Calculated properties

| compound | symmetry | case | functional | shortest bromine-silicon distance [Å] | shortest bromine-titanium distance [Å] | d(Br–V_Si) with the vacancy at the nearest ideal Si site [Å] | distance from Br to the nearest Ti vacancy [Å] |
|---|---|---|---|---|---|---|---|
| TiSi | Pnma | V_Ti–Br complex, Br with 4 Si and 4 Ti neighbors, host Si shifted off the regular lattice positions | r2SCAN meta-GGA | 2.42 | 2.58 | 1.20 | 1.4 |